First-principles data

crystal, case, functional, remark, transition level above valence band of In0.5Ga0.5As (+3/+1) [eV], transition level above valence band of In0.5Ga0.5As (+2/+1) [eV], transition level above valence band of In0.5Ga0.5As (-1/-2) [eV]
As vacancy near the interface of Al₂O₃ on cation-terminated In₀.₅Ga₀.₅As(001), "2.0 Å from interface 1 toward the In₀.₅Ga₀.₅As bulk, top cation-terminated (001) In₀.₅Ga₀.₅As/Al₂O₃ boundary, bonds to 2 Ga + 2 In", TASK, one site in one model; one charge is only metastable; includes a wider rearrangement of the stack; the same calculation in HSE06 missed its lab check, -0.74, -1.32, 1.99